Computed values

* Mg2Cd3S3Te2 (R3m), +1.6% uniaxial strain along [11-20]: PET-OMat-S+D3(BJ) (machine-learned potential) energy difference ΔE with respect to the unstrained lattice 0.848 meV per atom, stress along the uniaxial loading direction (positive for tension) 0.626 GPa
* LiAgTa2Se6 (R3): HISS calculated electronic band gap 1.42 eV
* SrRbH2F (P4/mmm), at the lattice parameters of RbCaH2F: CAM-B3LYP (remark: without LO-TO splitting) ω_max(Γ) 1428 1/cm
* TaB4 (P63/mmc): r²SCAN atomic volume 8.7 Å3/atom
* BiNa5F8 (C2/m): HSE calculated Eg (direct) 6.437 eV
* Sn2HfS2Se4 (P3m1): rVV10 conduction-band effective mass 0.46 m_0
* NiSiGe (Pmn21): r²SCAN atomic volume 14.4 Å3/atom
* ZnPt2Au (I-4m2): r²SCAN density of states within about 0.2 eV of the Fermi energy 0.527 states/eV per atom, average electron speed at the Fermi level 4.773 10⁵ m/s
* Hg3SSe2 (Cmc21): GGA-PBEsol arithmetic mean of the Voigt and Reuss shear moduli 14.35 GPa, Young's modulus E in the Hill approximation 39.54 GPa, isotropic Poisson ratio (VRH) 0.378, polycrystalline P-wave velocity 3.033 km/s, isotropic aggregate VS 1.345 km/s, Debye temperature from elastic constants 149.5 K
* ordered Cs0.5Rb0.5AuO2 (Amm2), under 2 GPa: r²SCAN minimum optical phonon frequency ω_min at the Γ point (imaginary modes negative) 49.08 1/cm
* PtCs2H4 (I4/mmm): GGA-PBEsol harmonic mean of the directional hole effective masses 5.354 m_0, arithmetic mean of the Voigt and Reuss shear moduli 5.17 GPa, Young's modulus E in the Hill approximation 13.80 GPa, C11 16.29 GPa, C12 11.09 GPa
* Nb5MoN6 (P-62m): PET-OMat-S (machine-learned potential) (remark: without LO-TO splitting) ω_max(Γ) 633 1/cm